First-principles data

## Mo3Al (#223), Ag diffusing by the vacancy mechanism, on Mo's site, paired with a vacancy of Mo
optB86b-vdW on r2SCAN geometries results
remark: not checked against measurements
solute-vacancy binding energy (positive if they attract): 1.34 eV

## hexagonal La2O3 (P-3m1), Y on La's site, charge -1, spin 1/2, about Cs symmetry, nucleus: Y with 7 O at 2.22 to 2.95 Å, part of the defect, 5.22 Å from the atom with the most spin
HSE06 results
remark: hardly checked against measurements for such a metal; the defect's images may have set the spin's place; the isotropic part lacks core polarization
isotropic ⁸⁹Y hyperfine coupling a: 1.35 MHz
axial ⁸⁹Y hyperfine coupling b (A∥ = a + 2b): -0.85 MHz

## SiO2 α-cristobalite (101) surface with 4.9 Si–H/nm², one impact of a neutral 25 eV Ar atom, incident along the normal, on a line that passes 0.66 Å from H 0.8 Å above the top and 1.16 Å from Si 0.5 Å below the top, slab at 0 K, depths below the host's highest atom, negative above it
r2SCAN molecular dynamics results
remark: the total energy wasn't well conserved; one trajectory, not a mean
gain in potential energy (at 1.2 fs): 0.00 eV
gain in potential energy (at 7.1 fs): 0.13 eV
gain in potential energy (at 13 fs): 0.99 eV
gain in potential energy (at 19 fs): 3.90 eV
gain in potential energy (at 26.1 fs): 5.69 eV
gain in potential energy (at 33.5 fs): 7.90 eV

## (0001)-oriented β-Si3N4 covered by NH2 and NH species at respective areal densities of 6.0 and 6.0 per nm², etch step (*N)2(*NH)HfF + HCl(g) → (*N)2HfClF···*NH2 (HCl adding across the Hf-N back bond (to *NH); Hf in place of the reacting Si atom; the site also has a dative bond to *NH), 1.50 nm² cell
HSE06-D3(BJ)//r2SCAN+rVV10 results
remark: not checked against measurements
reaction energy (from the separated reactants to the product): -1.46 eV